Crystal & Symmetry & Case & Theory & Remark & Result \\
\hline
Pt$_{2}$TiZrSi$_{2}$ & Pmc2$_{1}$ & Ni replacing Pt (next to 2 Pt, 4 Si, 4 Ti and 2 Zr), 1 out of 8 & r²SCAN & doubtful: the average over energy may be far from the value at the Fermi level itself, and can even change the other way & density of states within about 0.4 eV of the Fermi level 0.342 states/eV per atom \\
GaCoSc$_{2}$ & Fm-3m & neutral Co vacancy, supercell size: 32 atoms & LDA (VWN) & not the ground state & density of states within about 0.4 eV of the Fermi level 0.721 states/eV per atom; spin polarisation near the Fermi level 0.66 %; net spin moment of the cell 1.734 μB; largest spin moment on one atom 1.234 μB \\
Zr2Pd9Al & P4/mmm & neutral Al-on-Zr antisite, 24-atom cell & r²SCAN & - & density of states within about 0.4 eV of the Fermi level 0.428 states/eV per atom \\
PdMg$_{2}$Sr & Cmcm & neutral Mg vacancy, supercell size: 32 atoms & r²SCAN+D3(BJ)-ATM+SOC & - & density of states within about 0.4 eV of the Fermi level 0.520 states/eV per atom \\